Calculated properties

trigonal Ga2BP3 (P3m1, #156)
functional: PET-OMAD-S (machine-learned potential)
G_H: 57.49 GPa
Young's modulus (Voigt–Reuss–Hill average): 144.1 GPa
second-order elastic constant C11: 170.5 GPa
second-order elastic constant C12: 58.25 GPa
second-order elastic constant C13: 50.67 GPa
second-order elastic constant C33: 221.4 GPa

rhombohedral Cs2Zn3ZrF12 (R-3m, #166), (0001) biaxial strain, ε_∥ = +3.6%, ε_⊥ = 0
functional: SevenNet-l3i5 (machine-learned potential)
strain energy: 14.78 meV atom⁻¹
avg. in-plane stress (+ = tension): 3.442 GPa

Cd4SSe2Te (Pm)
functional: hybrid DFT (HSE06)
calculated smallest direct gap: 1.391 eV

BaSrZr2O6 (Amm2), +1.5% biaxial strain in the (001) plane
functional: rigid-ion Morse (force field)
remark: doubtful
strain energy: 6.638 meV atom⁻¹
avg. in-plane stress (+ = tension): 4.743 GPa

CdZnC4N4S4 (I-4), +2.4% biaxial strain in the (001) plane
functional: DFT-PBEsol
strain energy: 1.164 meV atom⁻¹
avg. in-plane stress (+ = tension): 0.388 GPa

rhombohedral Al2NP (R3m, #160), -0.8% [1-100] uniaxial strain
functional: hybrid DFT (HSE06)
calculated smallest direct gap: 0.212 eV

rhombohedral zinc metasilicate (R32, #155), +1.2% [0001] uniaxial strain
functional: SevenNet-0 (machine-learned potential)
strain energy: 1.321 meV atom⁻¹
uniaxial normal stress (compression negative): 3.880 GPa

rhombohedral In5AlN6 (R3, #146)
functional: DFT-PBE
unit cell dimension a: 6.065 angstrom
c lattice constant: 16.97 angstrom
crystallographic density D_x: 6.312 g/cm³
avg. NN distance r_NN: 2.061 angstrom
shortest N–neighbor distance in the first coordination shell: 1.938 angstrom
maximum first-shell N–neighbour separation r_max: 2.179 angstrom

trigonal GeSi4C5 (P3m1, #156), same cell size and shape as SnSi4C5
functional: DFT-PBEsol
wavenumber of the lowest-lying optical phonon at the Brillouin zone centre (negative if imaginary): 129.2 cm-1

tetragonal Pb2HfTiO6 (P4/mmm, #123)
functional: DFT-PBEsol
unit cell dimension a: 4.040 angstrom
c lattice constant: 7.991 angstrom
crystallographic density D_x: 9.378 g/cm³
avg. NN distance r_NN: 2.136 angstrom
shortest Pb–neighbor distance in the first coordination shell: 2.770 angstrom
maximum first-shell Pb–neighbour separation r_max: 2.914 angstrom

pyrochlore silver metaantimonate
functional: DFT-PBE
polycrystalline longitudinal sound velocity: 5.612 km s⁻¹
transverse elastic wave velocity in the polycrystal: 3.067 km s⁻¹
θ_D^el: 420.7 K

tetragonal Ga2AlSb3 (I-4m2, #119)
functional: DFT-PBE
volume per atom: 30.0 Å³/atom